Simulation summary

Formula & Space group & Functional & Shear modulus [GPa] & Young's modulus [GPa] \\
\hline
hexagonal GaZr$_{3}$N$_{2}$ & P6$_{3}$/mmc, hexagonal & r²SCAN & 114 & 283 \\
orthorhombic Mn$_{3}$NiP$_{2}$ & Pmc2$_{1}$, orthorhombic & r²SCAN & 68 & 167 \\
lautite (CuAsS) & - & r2SCAN+rVV10 & 34 & 90 \\
trigonal BiInTe & P$\bar{3}$m1, trigonal & r²SCAN & 11 & 26 \\
orthorhombic Ca$_{3}$PdSb$_{2}$ & Pnma, orthorhombic & r2SCAN+rVV10 & 28 & 70 \\
tetragonal Al$_{2}$SbP & P$\bar{4}$m2, tetragonal & r2SCAN+rVV10 & 40 & 101 \\
tetragonal RuBe$_{3}$Cd$_{4}$Sn$_{8}$P$_{16}$ & I$\bar{4}$, tetragonal & r²SCAN & 33 & 85 \\
monoclinic CaY$_{2}$BeO$_{5}$ & P2$_{1}$/c, monoclinic & r²SCAN & 72 & 172 \\
orthorhombic Na$_{2}$MnAs$_{2}$ & Ibam, orthorhombic & r²SCAN & 10 & 28 \\
Pd8Zn2P & C2/m & r²SCAN & 37 & 102 \\
tetragonal Rb$_{4}$SeS & P4/mmm, tetragonal & r2SCAN+rVV10 & 7 & 18 \\
triclinic Ca$_{8}$La$_{8}$CdCo$_{7}$Nb$_{8}$O$_{48}$ & P1, triclinic & r2SCAN+U & 65 & 172 \\